O vacancy close to the Ge(001)/GeO2 interface (a-GeO2 side, 4.1 Å from interface 1, site with 2 Ge nearest neighbors) was studied in HISS (remark: one site in one model; shallow levels aren't counted), where its stable charge across the gap of Ge equals 0.00 e.